{"compound": "V_O–N complex near the a-Al2O3/bixbyite In2O3(001) interface", "system": "5.2 Å into the amorphous Al2O3 from interface 1", "method": "TASK", "remark": "one site in one model; a metastable level in HSE06; includes a wider rearrangement of the stack; the same calculation in HSE06 missed its lab check", "transition level above valence band of bixbyite In2O3 (+2/+1) [eV]": 2.50, "transition level above valence band of bixbyite In2O3 (+1/0) [eV]": 0.89}